First-principles data

| crystal | case | theory | remark | ΔE_ads prior to reaction (< 0 when bound) [eV] | energy of reaction (infinitely separated reactants to product) [eV] | reaction energy ΔE at the best site identified (product minus isolated reactants) [eV] |
|---|---|---|---|---|---|---|
| amorphous SiO2 with 4.1 F per nm² | etch step (*O)2SiF2 + CF3(g) → (*O)SiF2(CF3) + *O• (CF3• breaking the Si-O back bond, from the Si side), at a site with one Si that starts bonded to F at 1.56, F at 1.58, O at 1.60 and O at 1.61 Å, whose 1.61 Å bond breaks, 1.45 nm² cell | HSE06-D3(BJ)//r2SCAN+rVV10 | not checked against measurements; one patch of a glass that a learned potential made; one site of one small amorphous model; the surface is metastable, as it has a lower form | -0.10 | 2.62 | 2.36 |